Computed values

We ran PBEsol on tetragonal ZnMgLa2N [P4/mmm, no. 123] and found that its N(E) within ~0.2 eV of E_F is 0.724 states/eV per atom. When MgYPdGa [F-43m] is calculated with BEEF-vdW, the N(E) within ~0.2 eV of E_F is 0.512 states/eV per atom and the Fermi-surface average of v_F is 6.172 10⁵ m/s. We ran HSE06 on monoclinic PbAl2HgCl4 [C2/m, no. 12] (on the lattice of HgIn2PbCl4) and found that its N(E) within ~0.2 eV of E_F is 0.121 states/eV per atom. We ran r2SCAN+SOC on tetragonal GaAu3Mg4 [P4/mmm, no. 123] and found that its N(E) within ~0.2 eV of E_F is 0.275 states/eV per atom. We ran WC on tetragonal Cu4TiSc3 [P4/mmm, no. 123] and found that its N(E) within ~0.2 eV of E_F is 0.851 states/eV per atom, its electron spin polarization in an energy window around E_F is 15.34 % and its maximum local spin moment is 0.456 μ_B. When rhombohedral ZnCo3Ca2 [R-3m, no. 166] is calculated with r²SCAN, the N(E) within ~0.2 eV of E_F is 0.467 states/eV per atom, the electron spin polarization in an energy window around E_F is -24.50 % and the maximum local spin moment is 1.607 μ_B. We ran optB88-vdW on Ta2PtCu3 [R-3m] and found that its N(E) within ~0.2 eV of E_F is 1.109 states/eV per atom. When cubic ZnCu4Hf [F-43m, no. 216] is calculated with HISS+SOC, the N(E) within ~0.2 eV of E_F is 0.101 states/eV per atom, the arithmetic mean of the Voigt and Reuss shear moduli is 72.33 GPa, the VRH Young's modulus is 184.5 GPa, the second-order elastic constant C11 is 214.6 GPa, the second-order elastic constant C12 is 98.32 GPa and the second-order elastic constant C44 is 83.72 GPa. We ran r2SCAN+SOC on Z-phase TaCrN [P4/nmm] (+1% biaxial strain in the (100) plane) and found that its N(E) within ~0.2 eV of E_F is 0.338 states/eV per atom, its ΔE vs. the undeformed cell is 3.943 meV per atom and its average in-plane stress (σ_xx + σ_yy)/2 (tensile > 0) is 5.666 GPa. When orthorhombic In2RhLa [Cmcm, no. 63] is calculated with HSE06, the N(E) within ~0.2 eV of E_F is 0.345 states/eV per atom. We ran r2SCAN+rVV10 on hexagonal VTi5 [P-62m, no. 189] and found that its N(E) within ~0.2 eV of E_F is 1.361 states/eV per atom. When tetragonal RuHfSc4 [P4/mmm, no. 123] is calculated with optB88-vdW, the N(E) within ~0.2 eV of E_F is 1.105 states/eV per atom.